Computed values

At the LAK on r2SCAN geometries level, an O atom (bonded to 1 Ga and 3 Zn; 3.25 Å from the defect) at an O vacancy (charge 0; the missing O was bonded to 1 In, 1 Ga and 2 Zn; nearest metals In at 1.6 Å, Zn at 1.8 Å, Ga at 2.3 Å, Zn at 2.8 Å and Ga at 3.4 Å) in a-InGaZnO₄ cooled at a rate of 270 × 10¹² K/s (remark: such values missed their lab check; a learned potential made the glass) shows a quadrupole coupling C_Q of ¹⁷O of -3.28 MHz.